Calculated properties

Within r²SCAN, the Ge_La-v_O complex in A-type La2O3 (-1 charge state, on the oxygen site with 4 lanthanum neighbors between 2.37 and 2.45 Å) (remark: such values missed their lab check, which had only other elements) is found to have an initial-state ΔBE(La 3d) vs. defect-free crystal (single atom at r = 5.2 Å from defect center) of -0.24 eV and an initial-state ΔBE(La 3d) vs. defect-free crystal (single atom at r = 5.4 Å from defect center) of -0.40 eV.